First-principles data

* TaHf2Te6 (C2/m, no. 12): r2SCAN+D3(BJ)-ATM formation energy -0.76 eV/atom
* C2H4As4 (Cc, no. 9): HSE06+D3(BJ) (remark: doubtful: it includes the strain energy of another functional's geometry) formation energy 0.14 eV/atom